{"formula": "CaNaSb", "sg": "#189", "xc": "the RPA on a second structure type (on r²SCAN's orbitals)", "relative total energy of the half-Heusler polymorph in the random-phase approximation [meV atom⁻¹]": 1, "abs(E_RPA − E_RPA(half-Heusler)) [meV atom⁻¹]": 1}